With PBEsol+DMFT at 600 K, we obtain for MnVO3 in Pna21 (double counting: following, kelvin: 600) a proportion of states on the magnetic ions at that gap's poorer edge of 0.0 %.

Calculations on α-CoV2O6 in C2/m with PBEsol+DMFT at 600 K yield a proportion of states on the magnetic ions at that gap's poorer edge of 4 %.

With PBEsol+DMFT at 600 K, we obtain for monoclinic CoZnGe$_2$O$_6$ in #15 a proportion of states on the magnetic ions at that gap's poorer edge of 0.0 %.

Calculations on O1-cobalt(IV) oxide (double counting: following, kelvin: 600) with PBEsol+DMFT at 600 K yield a proportion of states on the magnetic ions at that gap's poorer edge of 0.0 %.

Calculations on tetragonal Mn$_3$Ba$_2$Sb$_2$O$_2$ in #139 (double counting: following, kelvin: 600) with PBEsol+DMFT at 600 K yield a proportion of states on the magnetic ions at that gap's poorer edge of 19 %.

Calculations on monoclinic bismuth manganese trioxide (BiMnO$_3$) in #15 (double counting: following, kelvin: 600) with PBEsol+DMFT at 600 K yield a proportion of states on the magnetic ions at that gap's poorer edge of 63 %.

Calculations on triclinic NiNa$_2$IO$_6$ in #1 (double counting: following, kelvin: 600) with PBEsol+DMFT at 600 K yield a proportion of states on the magnetic ions at that gap's poorer edge of 46 %.

With PBEsol+DMFT at 600 K, we obtain for orthorhombic neodymium manganite (NdMnO$_3$) in #62 (double counting: following, kelvin: 600) (remark: 4f levels left out) a proportion of states on the magnetic ions at that gap's poorer edge of 65 %.